Computed values

| Crystal | Space group | System | Theory | Remark | Result |
|---|---|---|---|---|---|
| clean C54-TiSi2(001) slab | - | surface Ti atom (bonded to H and 8 Si; level with the adsorbate-free surface's top heavy atom) beside reacted HBr (split into Br (on Ti) and H (on Si and Ti)), surface concentration Γ = 0.64 nm⁻² | r²SCAN on r²SCAN+rVV10 geometries | the thin slab distorts; the surface is metastable, as it has a lower form; other products may be lower | Bader charge of Ti (ground state) 1.25 e; Bader charge of Ti (with the core hole, counting its charge) 0.85 e |
| bare anatase TiO2(101) | - | surface Ti atom (bonded to 5 O, and to Br of the adsorbate; 0.5 Å below the adsorbate-free surface's top heavy atom) beside reacted HBr (split into Br (on Ti) and H (on O)), coverage 0.86 per nm² | r²SCAN on r²SCAN+rVV10 geometries | other products may be lower | Bader charge of Ti (ground state) 2.25 e; Bader charge of Ti (with the core hole, counting its charge) 2.02 e |
| monoclinic HfO2(010) between TiN(001) electrodes | - | Ti atom (bonded to 1 H at 1.71 Å and 6 N at 2.11 to 2.17 Å; bonded to the added H; 2.1 Å into the electrode from the electrode's outer plane) at interstitial H (3.1 Å into the electrode from the electrode's outer plane) in a stack | r2SCAN meta-GGA | one small model of the interface; the stack has a lower, rebuilt form | Bader charge of Ti (ground state) 1.78 e |
| tantalum metal (Ta) | Im-3m | titanium on the tantalum sublattice at the γus configuration for (110) slip by 1/2[1-11] | r2SCAN meta-GGA | - | Bader charge of Ti (on the site nearest the fault plane) 0.98 e; distance from Ti to its nearest atom (on the site nearest the fault plane) 2.835 Å; Bader charge of Ti (far from the fault) 1.05 e; distance from Ti to its nearest atom (far from the fault) 2.869 Å; relaxation volume (far from the fault) -0.9 Å³ |
| bare TiN(100) | - | surface Ti atom (bonded to 5 N, and to N of the adsorbate; 0.2 Å above the adsorbate-free surface's top heavy atom) beside the adsorbed product of the step Hf(NMe2)4 → Hf(NMe2)3* + NMe2*, coverage 0.86 per nm² | r²SCAN on r²SCAN+rVV10 geometries | the program warned about the relaxation's electronic state; the product may have lower forms | Bader charge of Ti (ground state) 1.96 e; Bader charge of Ti (with the core hole, counting its charge) 1.58 e |
| hydroxylated alpha-phase Al2O3 (0001) with 15.3 × 10¹⁴ bridging OH groups per cm² | - | Ti atom (in Cl2Ti; bonded to 2 Cl, and to 3 O of the surface) of the adsorbed product of the step O-H* + O-TiCl3* → (O)2TiCl2* + HCl (earlier: TiCl4 binds at O-H and loses Cl as HCl), surface concentration Γ = 0.73 nm⁻² | r²SCAN on r²SCAN+rVV10 geometries | the product may have lower forms | Bader charge of Ti (ground state) 2.16 e |
| one Ti atom on substrate-free monolayer 1H-WSe2 with a W-centred vacancy including three of its first-shell Se atoms (cut from the top face) | - | at its adsorption site for approach from above | r²SCAN+rVV10 | - | Bader charge of Ti 1.38 e; Hirshfeld moment of Ti 0.00 μB; net spin moment 0 μB; shortest Ti-Se distance 2.48 Å; shortest Ti-W distance 2.79 Å |
| nickel monosilicide (NiSi) | Pnma | Ti interstitial migration, c > a > b | r2SCAN meta-GGA | - | Bader charge of Ti (in the lowest state) 1.30 e; magnetic moment of Ti (in the lowest state) 0.0 μB; relaxation volume (in the lowest state) 20.9 Å³; shortest Ti-Si distance (in the lowest state) 2.46 Å; shortest Ti-Ni distance (in the lowest state) 2.46 Å |